Computed values

MgTaNi2 in P4/mmm
functional: HSE06 hybrid DFT
density of states within about 0.2 eV of the Fermi level: 0.280 states/eV per atom
mean Fermi velocity: 6.379 10⁵ m/s

BaZnAsI in R3̄m
functional: r2SCAN+D3(BJ)
lowest optical phonon at the zone centre (negative if imaginary): 25.22 cm⁻¹

CdAl₄Sb₄S in R3m
functional: r2SCAN meta-GGA
mean electron mass: 0.17 electron masses

CaPb₂WO₆ in C2/m
functional: r2SCAN meta-GGA
lowest optical phonon at the zone centre (negative if imaginary): -26.42 cm⁻¹

MAX-phase Mo₂GaC
functional: r2SCAN meta-GGA
lattice constant a: 3.055 Å
lattice constant c: 13.09 Å
density: 8.585 g/cm³
mean distance to the nearest neighbour: 2.273 Å
shortest distance from C to its first shell of neighbours: 2.114 Å
longest distance from C to its first shell of neighbours: 2.114 Å
observed: a = 3.01, c = 13.18 Å (MAX phase), density = 8.79 g/cm³ (theoretical density from lattice parameters)

SnPb4SeTe4 in C2/m, -1% uniaxial strain along [001]
functional: MACE-MPA-0 (machine-learned potential)
energy relative to the unstrained cell: 0.365 meV/atom
uniaxial stress, positive in tension: -0.339 GPa

CsNaHgF₆ in P3m1
functional: PET-MAD-S 1.6 (machine-learned potential)
remark: without LO-TO splitting
top optical phonon: 469 cm⁻¹

Mg₂Co₃In in Cmmm
functional: HSE06 hybrid DFT
remark: doubtful: the run may have ended in a false, metastable or unconverged electronic or spin state; without LO-TO splitting
top optical phonon: 323 cm⁻¹

LaScMo₁₀ in I4/mmm
functional: DFT (PBEsol)
longitudinal speed of sound in a polycrystal: 5.475 km/s
transverse speed of sound in a polycrystal: 2.917 km/s
elastic Debye temperature: 380.7 K

hcp Ag in P6₃/mmc, [112̄0]–[0001] shear strain: +2.25%
functional: DFT (PBEsol)
calculated band gap: 0.00 eV
observed: unstrained Ag (Fm-3m): band gap = 0 eV (a metal, no gap)

Cu3Au-type CrPt₃, +1.5% (110) biaxial strain
functional: DFT (PBEsol)
calculated band gap: 0.00 eV

CaCdCu4O6 in Pmm2
functional: PBEsol+D3(BJ)
density of states within about 0.4 eV of the Fermi level: 0.292 states/eV per atom

ordered Mo₀.₂₅W₀.₇₅ in P4/mmm
functional: r2SCAN meta-GGA
volume: 15.8 Å³ per atom

ordered Ba₀.₅Sr₁.₅MgAs₂ in Cm
functional: HSE06 hybrid DFT
calculated smallest direct gap: 1.692 eV

TaTiNb₄Si₄ in P4/m, +0.5% (001) biaxial strain
functional: HSE06 hybrid DFT
calculated band gap: 0.00 eV

PbSnTe₂ in R3m, uniaxial strain ε = +2.4% along [11̄00]
functional: HSE06 hybrid DFT
calculated band gap: 0.72 eV